DFT results

We ran r2SCAN+D3(BJ) on the (11$\bar{2}$0) Al1 As1 B1 Sb1 surface (R3m, rhombohedral) (7.8 Å film) and found that its electron affinity is 4.3 eV.
We ran HSE06 on Sb substituting for Pt (site 1 of 3) in a sheet of Pt4SSe7 (1 in 8) (remark: doubtful) and found that its electron affinity is 4.5 eV.
When a sheet of MoSTe (under +1% of biaxial strain in its plane) is calculated with PBE (remark: doubtful), the electron affinity is 3.5 eV.
Measurements on Cd1 S1 (P63mc) find an electron affinity of 4.5 eV (n-type). When the (11$\bar{2}$0) Cd1 S1 surface (P6$_{3}$/mmc, hexagonal) (3.8 Å film) is calculated with vdW-DF-cx, the electron affinity is 4.6 eV.
We ran PBE on an atomically thin sheet of Bi2 S1 Sb2 Se1 Te4 and found that its electron affinity is 4.5 eV.
When a neutral S vacancy in a sheet of Al2SeS (36-atom cell) is calculated with PBEsol, the electron affinity is 4.4 eV.
In experiments on SnS2 (P-3m1), the electron affinity is 4.2 eV. We ran PBEsol+D3(BJ) on an atomically thin sheet of berndtite (SnS$_{2}$) (P$\bar{3}$m1, trigonal) (1 layer) and found that its electron affinity is 5.2 eV.
We ran PBE on the (11-20) surface of Ga2AlP2Sb (P3m1) (8.1 Å film) and found that its electron affinity is 4.0 eV.
When an atomically thin sheet of Cd1 I2 (R$\bar{3}$m, rhombohedral) (2 layers) is calculated with r2SCAN+rVV10, the electron affinity is 3.9 eV.
In experiments on ZrO2 (phase not stated), the electron affinity is 2.4 eV. When the (100) surface of ZrO2 (P42/nmc) (9.0 Å film) is calculated with HSE06@PBE, the electron affinity is 1.4 eV.
When an atomically thin sheet of Ag1 I4 In1 (P2/m, monoclinic) (2 layers) is calculated with HSE06@PBE, the electron affinity is 4.8 eV.
We ran PBE on a sheet of PbBr2 (Cmce) (2 layers) and found that its electron affinity is 4.2 eV.